Crystal  Space group  System  Functional  Remark  Result
CoCrAs2  Pmn2_1  (100)-oriented surface, 6.9-Å-thick slab  SevenNet-0 (machine-learned potential)  -  surface energy 1.2 J/m2
alpha-CuP2O4H4  -  Si at the P position (SiP), 12.5% Si doping  HSE06+D3(BJ)  -  theoretical widest gap near the Fermi level 2.171 eV; theoretical gap between filled and empty levels 1.682 eV; net spin moment of the cell 3 μB; largest spin moment on one atom 0.803 μB
Pt3Cu4  R3m  (11-20) surface, 4.0 Å film  DFT (r2SCAN)  -  surface energy 2.1 J/m2
SrV3O7  Pmmn  Al at the vanadium position (Al_V) (9-fold site), substitution level 1/12  DFT (r2SCAN)  -  lattice constant a 5.225 Å; lattice constant b 10.46 Å; lattice constant c 5.380 Å; mean distance from the doped site to its nearest neighbour 1.719 Å; change in volume per atom -1.724 %
PtNb2Te6  C2/m  -  DFT-LDA  doubtful: it includes the strain energy of another functional's geometry  formation energy -0.4 eV/atom
BaCaIrGa  R3m  -  r2SCAN+D3(BJ)-ATM+SOC  -  density of states within about 0.2 eV of the Fermi level 0.652 states/eV per atom; mean Fermi velocity 2.735 10⁵ m/s
Sr3Mg2Al4  C2/m  (010)-oriented surface, 7.2-Å-thick slab  DFT (r2SCAN)  -  density of states within about 0.2 eV of the Fermi level 0.621 states/eV per atom
La2Rh3ZnGe4  P-4m2  neutral Ge vacancy defect (VGe) (site 3 of 3), pure-element reservoirs, 30-atom supercell  DFT (PBEsol)  -  formation energy 1.9 eV
Sr3CaPt2Pd  R3m  -  DFT (PBEsol)  -  theoretical band gap 0.0 eV
La4As2TeS  Imma  (110) surface, 9.2 Å film  hybrid DFT (HSE06)  doubtful  work function 2.7 eV
SrLaAgIn  F-43m  (110) surface, 11.0 Å film  DFT (r2SCAN)  -  work function 2.9 eV
ScInAl2N4  Pmm2  neutral In vacancy defect (VIn), cell size N_atoms = 32  hybrid DFT (HSE06)  doubtful: the moment doesn't fit the electron count, so bands are partly filled on this k-mesh  theoretical widest gap near the Fermi level 1.935 eV; theoretical gap between filled and empty levels 0.000 eV; net spin moment of the cell 2.242 μB; largest spin moment on one atom 0.230 μB
InAl3As2Sb2  P3m1  Ge at the As position (GeAs) (next to 4 Al), substitution level 1/8  WC  doubtful: it includes the strain energy of another functional's geometry  substitution energy 1.0 eV
InAl5P3As3  P3m1  Sn substituting for Al (site 4 of 5), 6.67% Sn  DFT (PBEsol)  -  density of states within about 0.4 eV of the Fermi level 0.267 states/eV per atom
Ni6BSi2  P31m  Ga substituting for Si, 1 in 6  optB88-vdW  doubtful: it includes the strain energy of another functional's geometry  substitution energy 0.5 eV
CuV2F12  -  nanosheet  hybrid DFT (HSE06)  -  theoretical widest gap near the Fermi level 4.170 eV; theoretical gap between filled and empty levels 4.170 eV; largest spin moment on one atom 0.853 μB
BaCaIrZn6  P3m1  -  r2SCAN+SOC  -  volume 20 Å³/atom
Zn2Ga3AlIn2  C2/m  -  DFT (PBEsol)  doubtful: the cell and its end members may not have kept one structure  energy of mixing from Zn2Ga3Al3 and Zn2Ga3In3 in the Immm structure 31.80 meV/atom
PdSn  -  thin film exposing the (110) face, thickness ≈ 10 Å, Pb substituted for the outermost Sn  DFT (PBEsol)  -  mean distance to the nearest neighbour 2.635 Å; height between the outermost atoms 9.424 Å; distance from a replaced site to the nearest atom of the rest of the film 2.760 Å
ordered Zr0.5Ti0.5Te2  P2/m  neutral Te vacancy defect (VTe) (next to 2 Ti and 1 Zr), cell size N_atoms = 24  rVV10  -  density of states within about 0.4 eV of the Fermi level 0.533 states/eV per atom
CsAuSe3  C2/c  (001)-oriented surface, 7.1-Å-thick slab  HISS+SOC  -  ionization energy 5.7 eV
WMo2Ge6  Fmmm  (010) surface, 8.2 Å film  r2SCAN+rVV10  -  density of states within about 0.2 eV of the Fermi level 0.562 states/eV per atom
ZrHgS2  R-3m  -  hybrid DFT (HSE06)  -  theoretical widest gap near the Fermi level 0.226 eV; theoretical gap between filled and empty levels 0.226 eV
AsP3  R3  neutral P self-interstitial (P_i), cell size N_atoms = 36  DFT (r2SCAN)  -  largest shift of a host atom 0.381 Å
VCr3Fe5  Imm2  -  optB86b-vdW  doubtful  theoretical band gap 0.0 eV
SnAsSe3  P6_3mc  nanosheet, 1 monolayer  DFT (r2SCAN)  -  work function 5.1 eV
Ta5CN4  P-6m2  P at the N position (PN) (site 2 of 2), substitution level 1/16  r2SCAN+SOC  -  density of states within about 0.4 eV of the Fermi level 0.295 states/eV per atom
CdSO4  Cmcm  N at the O position (NO) (2-fold site), substitution level 1/24  DFT-LDA  -  net spin moment of the cell 1.001 μB; largest spin moment on one atom 0.515 μB
Ru2PtAl3  P4/mmm  (101) surface, 11.4 Å film  DFT (PBEsol)  -  surface energy 2.7 J/m2
SnSb2Te4  R-3m  Ta at the Sn position (TaSn), substitution level 1/4  B3PW91  doubtful  theoretical widest gap near the Fermi level 0.495 eV; theoretical gap between filled and empty levels 0.495 eV
La2ZnIrO6  P2_1/c  -  hybrid DFT (HSE06)  -  volume 13 Å³/atom
ordered SnS1.2Se0.8  Cm  Cl at the Se position (ClSe) (site 3 of 4), substitution level 1/8  DFT-LDA  doubtful: it includes the strain energy of another functional's geometry  substitution energy -1.0 eV